Relaxed structures from a DFT study of interstitial H in amorphous In-Ga-Sn-Zn oxide (In:Ga:Sn:Zn = 2:1:1:2)

They can include metastable forms and reference structures, such as a clean host or a free molecule. Learned potentials proposed many of the starting structures, and made any amorphous part.

A periodic cell (Ga10HIn20O85Sn10Zn20, charge +1), relaxed in r2SCAN:
146
Lattice="12.1197 0 0 0 12.1197 0 0 0 12.1197" pbc="T T T"
Ga 8.831 7.265 0.16
In 1.339 2.967 0.253
O 6.931 7.146 0.297
O 8.906 9.278 0.395
Zn 1.832 0.049 0.488
O 4.593 5.474 0.537
Zn 0.155 6.887 0.458
Zn 5.536 8.357 0.525
O 11.4 3.223 0.591
O 6.956 0.981 0.662
Zn 4.935 1.491 0.919
O 4.599 11.668 0.914
O 2.111 7.117 1.153
Zn 8.299 3.078 1.426
O 6.848 4.504 1.583
O 9.463 1.4 1.77
O 11.746 8.261 1.849
O 9.285 6.731 1.86
Ga 0.244 10.003 1.934
O 2.114 10.528 1.894
O 10.733 10.98 1.898
Ga 4.942 4.404 2.008
Zn 2.796 8.688 1.967
O 0.819 1.002 2.134
O 1.974 3.715 2.114
Ga 9.188 9.951 2.15
O 7.546 10.837 2.133
Ga 11.068 4.04 2.17
O 4.822 8.796 2.264
Zn 5.511 10.696 2.321
O 4.891 2.654 2.44
Zn 1.946 5.636 2.429
O 11.954 5.644 2.445
Zn 7.754 0.68 2.518
O 9.313 4.146 2.767
Zn 7.88 5.701 2.801
In 10.957 0.733 3.064
O 4.002 5.548 3.194
Sn 10.787 7.164 3.195
Sn 1.349 2.447 3.549
O 11.473 2.888 3.615
O 9.515 8.9 3.597
In 2.602 11.373 3.795
O 6.714 6.957 3.853
Sn 4.752 7.588 3.932
O 2.714 8.091 3.874
O 0.442 10.236 3.873
O 4.762 11.595 3.852
Zn 4.724 1.45 3.961
O 7.272 1.313 4.229
O 2.739 1.258 4.255
O 9.569 11.829 4.383
O 9.623 6.316 4.65
O 1.68 4.022 4.83
Zn 8.253 7.903 4.839
O 0.079 0.694 4.922
In 9.689 4.119 4.876
O 7.508 4.521 4.9
O 11.894 7.668 4.88
H 0.484 11.93 4.892
In 3.695 4.514 5.08
In 10.583 10.143 5.057
Zn 6.688 2.87 5.333
Sn 1.384 8.901 5.271
O 4.764 2.778 5.406
O 5.057 8.93 5.451
O 4.711 6.284 5.576
Zn 5.27 10.866 5.612
Ga 6.572 5.903 5.716
O 2.608 10.508 5.743
Sn 8.383 0.591 5.821
O 9.542 2.419 6.098
O 9.485 8.88 6.28
O 7.152 11.03 6.349
O 0.002 9.989 6.401
O 11.078 4.799 6.457
O 7.378 7.331 6.518
In 10.683 7.014 6.562
O 2.118 7.617 6.623
Zn 4.065 7.886 6.708
Zn 11.594 0.767 6.753
In 1.044 4.251 6.811
O 6.975 1.63 6.89
O 4.553 0.077 7.015
O 3.184 4.25 7.132
Zn 4.088 2.057 7.163
O 9.826 12.073 7.175
O 6.247 5.002 7.389
In 7.894 9.322 7.515
O 0.172 2.478 7.616
In 10.33 3.345 7.933
In 2.832 11.286 7.893
O 0.586 11.88 8.132
O 9.539 6.635 8.234
O 11.847 7.956 8.228
Ga 12.077 9.937 8.222
In 6.245 0.003 8.343
Zn 7.036 2.95 8.326
O 1.066 5.577 8.412
Ga 1.576 7.43 8.405
Sn 4.499 5.063 8.511
O 3.957 7.103 8.461
O 5.077 3.013 8.605
In 7.608 6.192 8.562
O 1.774 9.569 8.73
O 2.744 1.225 8.794
O 8.538 4.04 8.856
O 7.819 10.825 9.028
O 7.168 8.189 9.082
O 4.604 10.348 9.127
Sn 9.41 12.068 9.186
Sn 0.733 1.339 9.399
O 7.835 1.286 9.354
O 10.669 10.354 9.356
O 10.679 1.563 9.519
Zn 10.805 6.904 9.587
In 5.25 8.345 9.669
O 10.991 4.662 9.774
O 5.893 5.923 9.9
Ga 0.746 4.783 10.027
O 3.365 4.681 10.118
O 1.312 3.057 10.221
O 5.352 0.714 10.256
In 3.926 2.512 10.297
O 1.541 7.36 10.313
Ga 9.387 4.228 10.556
In 1.979 9.291 10.865
Zn 7.115 1.926 11.028
O 2.621 11.224 11.044
Sn 4.578 11.206 11.061
O 8.443 5.643 11.2
O 5.846 3.332 11.339
O 9.477 11.756 11.288
O 0.388 0.873 11.418
O 10.593 7.522 11.386
O 3.962 8.26 11.358
In 10.616 9.758 11.357
In 3 6.247 11.513
O 6.094 9.921 11.474
O 8.88 2.861 11.644
Sn 6.417 5.249 11.74
O 1.057 5.205 11.795
In 10.5 1.444 11.938
O 3.137 1.832 12.117
O 0.389 9.936 12.077
In 7.622 11.155 12.072

A periodic cell (Ga10HIn20O85Sn10Zn20, charge +1), relaxed in HSE06:
146
Lattice="12.1197 0 0 0 12.1197 0 0 0 12.1197" pbc="T T T"
In 1.342 2.994 0.235
Ga 8.834 7.25 0.175
O 6.937 7.141 0.258
O 8.918 9.28 0.402
Zn 1.848 0.077 0.501
O 4.607 5.478 0.518
Zn 0.162 6.902 0.463
Zn 5.536 8.341 0.52
O 11.416 3.211 0.604
O 6.993 0.965 0.658
Zn 4.97 1.539 0.865
O 4.616 11.712 0.909
O 2.123 7.117 1.135
Zn 8.334 3.095 1.415
O 6.855 4.513 1.581
O 9.496 1.401 1.779
O 9.282 6.754 1.886
O 11.762 8.251 1.877
Ga 0.241 9.998 1.944
O 2.103 10.522 1.927
O 10.738 10.973 1.918
Ga 4.952 4.423 1.999
Zn 2.79 8.68 1.991
O 1.944 3.714 2.11
O 7.554 10.822 2.142
O 0.819 0.989 2.16
Ga 11.093 4.03 2.181
Ga 9.197 9.939 2.154
O 4.822 8.793 2.264
Zn 5.489 10.711 2.319
O 4.884 2.671 2.408
Zn 1.949 5.639 2.417
Zn 7.794 0.659 2.517
O 11.951 5.646 2.456
O 9.34 4.147 2.772
Zn 7.884 5.697 2.81
In 10.968 0.724 3.081
O 4 5.547 3.186
Sn 10.795 7.161 3.208
Sn 1.346 2.449 3.54
O 11.487 2.88 3.625
O 9.528 8.9 3.604
O 6.699 6.969 3.847
In 2.579 11.378 3.817
Zn 4.681 1.467 3.91
Sn 4.752 7.607 3.937
O 2.717 8.094 3.9
O 0.433 10.224 3.893
O 4.737 11.605 3.855
O 7.317 1.311 4.225
O 2.718 1.261 4.252
O 9.585 11.831 4.412
O 9.635 6.319 4.656
O 1.691 4.001 4.842
Zn 8.254 7.9 4.829
O 0.072 0.675 4.934
In 9.691 4.13 4.877
O 7.515 4.539 4.872
O 11.897 7.663 4.896
H 0.456 11.906 4.91
In 3.689 4.526 5.072
In 10.578 10.134 5.061
O 4.783 2.804 5.349
Zn 6.712 2.868 5.279
Sn 1.375 8.91 5.285
O 5.045 8.937 5.45
O 4.707 6.287 5.551
Zn 5.262 10.877 5.611
Ga 6.564 5.904 5.693
Sn 8.381 0.596 5.829
O 2.582 10.52 5.754
O 9.517 2.449 6.103
O 9.471 8.883 6.281
O 7.146 11.04 6.346
O 12.101 9.975 6.411
O 11.087 4.804 6.452
O 7.368 7.327 6.5
In 10.671 7.02 6.563
O 2.113 7.653 6.653
Zn 4.06 7.869 6.704
Zn 11.587 0.777 6.763
In 1.055 4.235 6.814
O 6.958 1.631 6.873
O 4.544 0.079 7.046
Zn 4.201 2.062 7.102
O 3.2 4.26 7.12
O 9.804 12.107 7.191
O 6.244 4.991 7.36
In 7.88 9.334 7.499
O 0.158 2.493 7.629
In 10.332 3.367 7.917
In 2.814 11.307 7.921
O 0.565 11.894 8.136
O 9.515 6.621 8.216
O 11.818 7.958 8.24
Ga 12.064 9.954 8.228
Zn 7.051 2.948 8.308
In 6.248 0.005 8.353
O 1.066 5.569 8.402
Ga 1.526 7.43 8.403
Sn 4.516 5.051 8.506
In 7.583 6.206 8.516
O 4.03 7.081 8.451
O 5.079 3.004 8.601
O 1.748 9.599 8.749
O 2.706 1.184 8.872
O 8.552 4.03 8.851
O 7.128 8.193 9.039
O 7.82 10.829 9.004
O 4.583 10.355 9.15
Sn 9.402 12.072 9.194
O 7.824 1.277 9.346
Sn 0.708 1.335 9.417
O 10.66 10.364 9.365
O 10.675 1.551 9.527
Zn 10.763 6.89 9.587
In 5.234 8.371 9.656
O 10.982 4.682 9.774
O 5.948 5.846 9.879
Ga 0.732 4.786 10.016
O 3.383 4.668 10.107
O 1.275 3.061 10.218
O 5.344 0.707 10.253
In 3.912 2.494 10.273
O 1.571 7.362 10.292
Ga 9.385 4.216 10.548
In 1.976 9.284 10.864
Zn 7.131 1.92 11.032
O 2.638 11.182 11.108
Sn 4.582 11.214 11.075
O 8.461 5.598 11.266
O 3.976 8.238 11.34
O 9.465 11.752 11.288
O 0.379 0.864 11.421
O 5.842 3.307 11.374
O 10.575 7.525 11.386
In 10.61 9.755 11.353
In 3.01 6.24 11.494
O 6.091 9.939 11.49
O 8.904 2.843 11.638
Sn 6.429 5.232 11.734
O 1.065 5.217 11.776
In 10.509 1.433 11.948
O 3.12 1.854 12.1
O 0.376 9.886 12.079
In 7.628 11.144 12.095

A periodic cell (Ga10HIn20O85Sn10Zn20, charge +1), relaxed in r2SCAN:
146
Lattice="12.1197 0 0 0 12.1197 0 0 0 12.1197" pbc="T T T"
In 7.612 11.216 0.106
In 1.418 3.027 0.222
Ga 8.86 7.27 0.183
O 6.963 7.121 0.344
Zn 2.004 0.057 0.442
Zn 0.164 6.827 0.412
O 8.994 9.238 0.406
Zn 5.639 8.448 0.545
O 4.586 5.399 0.566
O 11.515 3.079 0.727
O 7.06 1.128 0.769
O 4.73 11.748 0.764
Zn 5.049 1.549 0.916
O 2.112 6.995 1.197
Zn 8.228 2.883 1.487
O 6.835 4.425 1.623
O 2.246 10.456 1.694
O 9.578 1.344 1.842
O 9.338 6.655 1.846
O 11.79 8.22 1.762
Ga 0.37 9.961 1.826
O 10.941 11.026 1.931
Ga 4.914 4.336 2.038
Zn 2.709 8.576 2
O 2.095 3.779 2.077
Ga 9.387 9.994 2.111
O 7.765 10.83 2.143
Ga 11.024 3.978 2.215
O 4.752 8.798 2.224
Zn 4.35 10.753 2.301
O 11.926 5.579 2.443
O 1.132 0.9 2.491
O 4.763 2.602 2.489
Zn 1.874 5.663 2.627
Zn 7.936 0.523 2.739
O 9.28 4.05 2.824
Zn 7.903 5.664 2.789
In 11.076 0.759 3.166
O 4.11 5.53 3.223
Sn 10.846 7.165 3.171
Sn 1.452 2.66 3.579
O 9.727 8.95 3.566
O 11.565 2.889 3.697
O 6.77 7.011 3.727
Sn 4.806 7.476 3.788
O 0.647 10.01 3.781
O 2.791 7.916 3.895
O 4.243 11.722 3.92
Zn 4.505 1.511 4.068
O 7.245 1.361 4.274
In 1.951 11.736 4.299
O 9.449 11.85 4.33
O 9.615 6.387 4.638
O 1.713 4.406 4.715
Zn 8.348 8.063 4.681
O 2.531 1.609 4.849
O 12.039 7.47 4.826
In 9.67 4.201 4.93
O 12.052 0.171 4.954
O 7.524 4.634 5.007
In 3.764 4.595 5.138
In 10.751 10.358 5.052
Sn 1.456 8.78 5.243
Zn 6.745 2.924 5.345
O 4.836 2.868 5.422
O 5.085 8.969 5.406
O 4.804 6.365 5.57
Zn 5.109 11.016 5.553
H 6 8.618 5.728
Sn 8.365 0.593 5.839
Ga 6.671 6.059 5.816
O 2.649 10.412 5.868
O 9.507 2.469 6.1
O 7.162 7.803 6.216
O 9.582 8.982 6.199
O 7.061 11.055 6.33
O 0.061 9.767 6.395
O 11.078 4.838 6.479
In 10.736 7.111 6.505
O 2.126 7.514 6.64
Zn 11.698 0.768 6.702
In 1.05 4.317 6.745
Zn 4.017 7.843 6.686
O 6.978 1.643 6.919
O 4.504 0.146 7.018
Zn 4.038 2.112 7.143
O 3.197 4.259 7.142
O 9.854 12.112 7.164
O 6.314 5.251 7.485
In 8.04 9.309 7.528
O 0.213 2.482 7.556
In 10.366 3.307 7.909
In 2.851 11.255 7.941
O 9.433 6.758 8.095
O 0.634 11.841 8.126
Ga 0.002 9.896 8.207
O 11.853 7.906 8.267
In 6.274 12.087 8.258
Zn 7.081 2.899 8.38
O 1.098 5.566 8.402
Ga 1.592 7.418 8.445
Sn 4.518 5.093 8.546
O 3.974 7.114 8.468
O 5.128 3.082 8.572
O 2.764 1.238 8.832
O 1.798 9.504 8.754
O 8.579 4.007 8.878
In 7.68 6.114 8.88
O 7.191 8.143 9.039
O 4.677 10.315 9.046
O 7.865 10.824 8.961
Sn 9.446 12.062 9.186
O 10.678 10.333 9.294
Sn 0.762 1.307 9.414
O 7.901 1.283 9.37
O 10.75 1.537 9.531
Zn 10.741 6.828 9.498
In 5.294 8.309 9.68
O 10.979 4.706 9.751
Ga 0.751 4.781 9.996
O 5.83 5.95 10.021
O 3.363 4.644 10.128
O 5.417 0.716 10.181
O 1.249 3.047 10.212
In 3.992 2.489 10.272
O 1.594 7.326 10.354
Ga 9.429 4.168 10.587
In 2.042 9.271 10.894
O 2.701 11.217 10.93
Zn 7.196 1.897 11.042
Sn 4.66 11.186 10.95
O 8.411 5.619 11.107
O 5.894 3.294 11.334
O 10.561 7.451 11.314
In 10.611 9.678 11.267
O 9.477 11.726 11.292
O 4.017 8.261 11.38
O 6.188 9.938 11.43
O 0.473 0.837 11.476
In 3.027 6.218 11.548
O 8.981 2.832 11.704
O 1.04 5.174 11.768
Sn 6.414 5.215 11.817
In 10.566 1.353 12.009
O 0.382 9.893 11.977
O 3.179 1.847 12.107

A periodic cell (Ga10HIn20O85Sn10Zn20, charge +1), relaxed in HSE06:
146
Lattice="12.1197 0 0 0 12.1197 0 0 0 12.1197" pbc="T T T"
In 7.658 11.218 0.118
In 1.413 3.036 0.219
Ga 8.868 7.268 0.183
O 6.973 7.122 0.328
Zn 2.095 0.059 0.396
Zn 0.178 6.868 0.377
O 9.023 9.236 0.399
Zn 5.641 8.446 0.544
O 4.596 5.397 0.553
O 11.525 3.065 0.746
O 7.048 1.089 0.755
O 4.564 11.786 0.754
Zn 5.048 1.554 0.903
O 2.122 6.98 1.178
Zn 8.254 2.884 1.486
O 6.846 4.436 1.607
O 2.237 10.407 1.638
O 9.597 1.332 1.841
O 9.351 6.672 1.849
O 11.818 8.209 1.785
Ga 0.382 9.958 1.817
O 10.959 11.014 1.945
Ga 4.935 4.35 2.033
Zn 2.708 8.544 2.024
O 2.068 3.748 2.092
Ga 9.417 9.973 2.105
O 7.803 10.816 2.141
Ga 11.033 3.965 2.232
O 4.75 8.79 2.231
Zn 4.297 10.749 2.299
O 1.125 0.89 2.549
O 4.778 2.616 2.472
O 11.92 5.566 2.478
Zn 1.857 5.635 2.576
Zn 7.98 0.493 2.765
O 9.29 4.053 2.831
Zn 7.911 5.674 2.776
In 11.089 0.744 3.173
O 4.116 5.529 3.22
Sn 10.86 7.161 3.178
Sn 1.431 2.65 3.599
O 9.745 8.946 3.57
O 11.557 2.873 3.708
O 6.761 7.013 3.714
Sn 4.808 7.474 3.789
O 0.683 10.021 3.785
O 2.804 7.927 3.924
O 4.22 11.723 3.923
Zn 4.461 1.525 4.04
O 7.291 1.368 4.28
In 1.931 11.75 4.349
O 9.46 11.85 4.356
O 9.624 6.389 4.633
O 1.712 4.373 4.743
Zn 8.349 8.055 4.67
O 12.026 7.499 4.838
O 2.524 1.615 4.861
In 9.657 4.212 4.934
O 12.038 0.167 4.975
O 7.523 4.639 5.018
In 3.754 4.596 5.132
In 10.745 10.348 5.054
Zn 6.742 2.918 5.329
Sn 1.453 8.796 5.251
O 4.83 2.875 5.403
O 5.081 8.958 5.401
O 4.806 6.354 5.553
Zn 5.071 11.011 5.565
H 5.99 8.612 5.718
Ga 6.667 6.059 5.82
Sn 8.367 0.602 5.851
O 2.637 10.425 5.898
O 9.488 2.496 6.112
O 7.159 7.803 6.199
O 9.57 8.987 6.206
O 7.059 11.067 6.334
O 0.051 9.776 6.394
O 11.082 4.847 6.469
In 10.723 7.122 6.503
Zn 11.689 0.772 6.723
O 2.109 7.537 6.651
Zn 4.003 7.816 6.669
In 1.051 4.315 6.758
O 6.974 1.636 6.921
O 4.501 0.133 7.052
Zn 4.064 2.107 7.13
O 3.202 4.289 7.137
O 9.838 0.025 7.181
O 6.311 5.265 7.49
In 8.011 9.326 7.504
O 0.192 2.5 7.571
In 10.362 3.341 7.893
In 2.848 11.264 7.982
O 9.423 6.728 8.082
O 0.638 11.854 8.143
Ga 0 9.909 8.205
O 11.835 7.911 8.263
In 6.283 12.087 8.263
Zn 7.085 2.888 8.383
O 1.085 5.566 8.406
Ga 1.563 7.422 8.444
Sn 4.522 5.093 8.54
O 3.994 7.101 8.454
O 5.125 3.088 8.564
O 2.747 1.246 8.849
O 1.784 9.509 8.758
O 8.582 4 8.874
In 7.669 6.127 8.874
O 7.875 10.828 8.946
O 7.168 8.151 9.01
O 4.692 10.305 9.067
Sn 9.446 12.068 9.192
O 10.68 10.347 9.292
Sn 0.755 1.308 9.431
O 7.899 1.273 9.38
Zn 10.725 6.816 9.485
O 10.757 1.515 9.555
In 5.278 8.301 9.657
O 10.968 4.704 9.754
Ga 0.735 4.777 9.996
O 5.839 5.945 10.015
O 3.377 4.643 10.119
O 5.408 0.714 10.173
O 1.223 3.05 10.219
In 3.998 2.495 10.257
O 1.613 7.33 10.348
Ga 9.415 4.161 10.579
In 2.049 9.27 10.889
O 2.716 11.199 10.873
Sn 4.67 11.192 10.951
Zn 7.206 1.897 11.055
O 8.407 5.612 11.103
In 10.614 9.672 11.243
O 5.915 3.306 11.32
O 10.554 7.452 11.301
O 9.489 11.727 11.292
O 4.034 8.257 11.361
O 0.494 0.833 11.482
In 3.036 6.211 11.531
O 6.186 9.993 11.496
O 9.001 2.826 11.708
O 1.042 5.18 11.759
Sn 6.418 5.22 11.806
In 10.587 1.351 12.005
O 0.372 9.835 11.961
O 3.175 1.894 12.082

A periodic cell (Ga10HIn20O85Sn10Zn20, charge -1), relaxed in r2SCAN:
146
Lattice="12.1197 0 0 0 12.1197 0 0 0 12.1197" pbc="T T T"
Zn 2.228 0.003 0.221
In 1.368 2.973 0.248
O 6.848 7.122 0.16
Ga 8.74 7.226 0.176
In 7.619 11.044 0.163
O 4.634 5.343 0.5
O 8.933 9.231 0.508
Zn 5.469 8.315 0.631
O 6.959 0.883 0.688
Zn 5.04 1.544 0.749
O 11.439 3.027 0.674
Zn 0.297 6.65 0.663
O 4.372 11.732 0.689
O 2.131 10.168 1.044
O 2.188 6.945 1.298
Zn 8.384 2.994 1.454
Ga 0.292 9.952 1.527
O 6.933 4.462 1.582
O 11.722 8.207 1.655
O 9.55 1.316 1.861
O 9.198 6.802 1.914
Ga 5.054 4.353 2.013
O 10.946 11.015 1.981
O 1.799 3.816 2.087
Ga 11.199 3.946 2.212
Zn 2.55 8.61 2.213
Ga 9.373 9.989 2.206
O 7.729 10.805 2.25
O 5.005 2.592 2.335
O 4.676 8.833 2.305
Zn 4.46 10.771 2.301
O 11.87 5.653 2.42
Zn 7.874 0.563 2.674
O 1.129 0.83 2.747
O 9.411 4.101 2.736
Zn 7.884 5.675 2.839
Zn 1.933 5.699 2.854
In 11.078 0.738 3.212
O 4.322 5.513 3.23
Sn 10.775 7.237 3.156
O 1.197 9.846 3.466
H 3.203 2.085 3.667
Sn 1.569 2.662 3.739
O 11.607 2.858 3.719
O 9.747 9.018 3.703
Zn 4.967 1.464 3.908
O 6.793 7.105 3.859
Sn 4.806 7.57 3.935
O 4.158 11.768 3.9
O 2.749 7.647 3.969
O 7.032 1.357 4.218
In 1.919 11.683 4.277
O 9.338 11.981 4.328
O 1.788 4.598 4.622
O 9.606 6.396 4.643
O 7.475 4.605 4.746
In 9.714 4.18 4.805
O 12.053 7.466 4.753
Zn 8.315 8.029 4.825
O 11.964 12.062 4.993
In 3.813 4.58 5.101
Sn 1.458 8.755 5.226
O 4.741 2.763 5.384
O 4.944 8.975 5.413
In 10.443 10.557 5.444
Zn 6.665 3.021 5.454
O 4.796 6.337 5.627
Zn 4.875 10.896 5.613
Ga 6.635 5.967 5.684
Sn 8.229 0.675 5.824
O 1.684 2.067 5.761
O 2.526 10.469 5.91
O 9.277 2.625 6.115
O 11.244 4.783 6.206
O 9.415 8.944 6.321
O 12.057 9.626 6.34
O 6.94 11.073 6.321
In 10.784 7.1 6.435
Zn 0.152 1.028 6.543
O 7.362 7.384 6.558
In 1.105 4.104 6.69
O 2.143 7.589 6.72
Zn 4.084 7.903 6.758
O 6.846 1.659 6.901
O 4.367 0.088 7.064
Zn 3.768 2.066 7.064
O 3.202 4.269 7.11
O 9.658 12.025 7.076
O 6.326 4.917 7.298
In 7.747 9.361 7.493
O 12.049 2.566 7.797
In 10.247 3.744 7.805
O 9.642 6.087 7.889
In 2.777 11.23 8.11
O 0.58 11.854 8.093
Ga 12.063 9.907 8.164
In 6.173 12.113 8.235
O 1.006 5.505 8.345
O 11.722 7.858 8.271
Zn 6.995 2.91 8.393
Ga 1.461 7.393 8.445
O 5.027 2.983 8.543
Sn 4.549 5.022 8.484
In 7.673 6.127 8.48
O 4.192 7.051 8.45
O 2.627 1.287 8.795
O 1.669 9.47 8.771
O 8.48 3.986 8.988
O 4.779 10.152 9.016
O 7.717 10.819 8.992
O 10.529 10.297 9.12
Sn 9.355 12.029 9.123
O 7.395 8.092 9.161
O 7.835 1.267 9.303
Sn 0.628 1.31 9.453
Zn 10.653 6.685 9.454
O 10.71 1.307 9.771
O 10.952 4.634 9.839
In 5.437 8.173 9.77
O 6.015 5.773 9.858
Ga 0.744 4.75 9.975
O 3.379 4.666 10.092
O 5.324 0.651 10.16
In 3.891 2.478 10.218
O 1.253 3.029 10.247
O 1.61 7.305 10.324
O 2.719 11.178 10.579
Ga 9.395 4.065 10.652
Sn 4.67 11.063 10.883
Zn 7.183 1.775 11.038
In 1.94 9.259 10.984
O 10.19 7.482 11.097
In 10.342 9.577 11.071
O 5.876 3.186 11.333
O 9.378 11.61 11.255
O 8.468 5.421 11.433
O 4.015 8.173 11.351
O 0.559 0.822 11.57
In 3.017 6.19 11.569
O 6.11 9.851 11.55
O 8.932 2.66 11.694
Sn 6.45 5.122 11.727
O 1.034 5.165 11.749
O 0.094 9.901 11.716
In 10.55 1.201 12.011
O 3.171 1.88 12.081

A periodic cell (Ga10HIn20O85Sn10Zn20, charge -1), relaxed in HSE06:
146
Lattice="12.1197 0 0 0 12.1197 0 0 0 12.1197" pbc="T T T"
In 7.676 11.036 0.106
Zn 2.185 0.077 0.195
In 1.332 3.045 0.209
O 6.9 7.139 0.182
Ga 8.798 7.241 0.189
O 9.007 9.261 0.449
O 4.665 5.353 0.509
O 7.004 0.844 0.61
Zn 0.195 6.734 0.612
Zn 5.512 8.342 0.643
Zn 5.101 1.559 0.718
O 11.442 3.005 0.724
O 4.366 11.821 0.672
O 2.122 6.924 1.248
O 2.233 10.239 1.206
Zn 8.559 3.099 1.458
O 6.996 4.488 1.566
Ga 0.369 9.99 1.682
O 11.744 8.272 1.779
O 9.556 1.343 1.859
O 9.219 6.834 1.931
Ga 5.12 4.346 2.008
O 10.98 11.038 2.005
O 1.467 3.846 2.129
Zn 2.527 8.517 2.218
Ga 9.422 9.997 2.198
Zn 4.117 10.745 2.219
O 7.795 10.804 2.176
O 5.075 2.578 2.314
Ga 11.391 3.946 2.303
O 4.615 8.777 2.301
O 11.867 5.734 2.46
Zn 7.871 0.558 2.617
O 1.167 0.808 2.728
O 9.546 4.134 2.8
Zn 1.838 5.726 2.871
Zn 7.934 5.685 2.856
In 11.07 0.743 3.227
O 4.257 5.436 3.209
Sn 10.764 7.258 3.218
H 3.288 2.618 3.496
O 1.217 9.855 3.551
Sn 1.588 2.577 3.731
O 9.711 9.017 3.707
O 11.644 2.793 3.816
O 6.734 7.038 3.838
Zn 4.959 1.411 3.873
Sn 4.749 7.501 3.903
O 4.115 11.752 3.874
O 2.669 7.545 3.967
O 7.025 1.304 4.195
O 9.315 11.944 4.31
In 1.939 11.71 4.395
O 1.693 4.483 4.735
O 9.575 6.403 4.673
O 7.487 4.568 4.787
Zn 8.26 8.028 4.811
In 9.693 4.187 4.883
O 11.994 7.461 4.856
O 11.91 12.015 4.968
In 3.757 4.489 5.075
Sn 1.426 8.739 5.265
O 4.74 2.714 5.361
Zn 6.657 2.957 5.391
O 4.881 8.905 5.359
In 10.423 10.549 5.449
O 1.977 1.508 5.506
O 4.746 6.254 5.581
Zn 4.841 10.838 5.579
Ga 6.595 5.943 5.665
Sn 8.201 0.607 5.79
O 2.539 10.392 5.971
O 9.322 2.499 6.063
O 9.37 8.971 6.314
O 6.909 11.038 6.321
O 11.06 4.779 6.425
O 12.044 9.65 6.363
Zn 0.317 0.944 6.475
In 10.676 7.153 6.52
O 7.293 7.397 6.5
In 1.026 4.372 6.738
O 2.11 7.561 6.731
Zn 4.053 7.818 6.711
O 6.869 1.636 6.88
Zn 3.762 1.991 7.025
O 4.396 0.038 7.074
O 3.153 4.22 7.101
O 9.598 11.958 7.069
O 6.281 4.938 7.307
In 7.719 9.356 7.492
O 0.174 2.555 7.598
In 10.293 3.266 7.838
O 9.516 6.494 8.074
In 2.815 11.194 8.114
O 0.617 11.842 8.086
In 6.188 0.003 8.231
Ga 12.084 9.906 8.181
Zn 6.989 2.927 8.348
O 11.762 7.902 8.313
O 1.062 5.583 8.415
O 4.138 7.013 8.439
O 5.019 2.978 8.532
Sn 4.511 4.991 8.477
In 7.595 6.163 8.467
Ga 1.49 7.455 8.491
O 2.654 1.253 8.823
O 1.694 9.485 8.812
O 8.545 3.968 8.854
O 7.724 10.825 8.995
O 7.224 8.127 9.106
O 4.715 10.176 9.067
Sn 9.355 12.027 9.104
O 10.598 10.34 9.204
O 7.838 1.272 9.292
Sn 0.656 1.31 9.392
O 10.679 1.471 9.444
Zn 10.681 6.743 9.531
In 5.318 8.196 9.741
O 10.952 4.639 9.756
O 5.991 5.748 9.854
Ga 0.698 4.759 9.978
O 5.316 0.673 10.138
O 3.387 4.638 10.113
In 3.907 2.469 10.215
O 1.19 3.033 10.208
O 1.642 7.335 10.369
Ga 9.38 4.123 10.54
O 2.721 11.175 10.656
Sn 4.679 11.117 10.913
Zn 7.235 1.818 11.034
In 2.007 9.258 11.026
In 10.5 9.607 11.142
O 9.458 11.691 11.223
O 8.473 5.487 11.329
O 10.42 7.455 11.281
O 0.451 0.792 11.429
O 5.903 3.205 11.351
O 4.021 8.161 11.382
In 3.011 6.168 11.581
O 6.099 9.897 11.575
O 8.986 2.738 11.652
O 1.005 5.173 11.737
Sn 6.469 5.16 11.719
O 0.223 9.89 11.854
In 10.541 1.265 12.014
O 3.102 1.949 12.076
